Compound	Symmetry	Method	Bulk modulus [GPa]
Y2NiN2	I4/mmm, tetragonal	DFT (PBEsol)	156
LaCu3B	Pm-3m, cubic	HSE06 hybrid DFT	103